Simulation summary

With RPBE at r2SCAN's lattice, we obtain for the C_O-Ti_Hf associate in ferroelectric orthorhombic hafnium dioxide (charge state +2, 3-fold coordinated O site, C1 symmetry) a mean separation of the defect's carbon atom from 2 neighbouring oxygen atoms of 1.479 Å.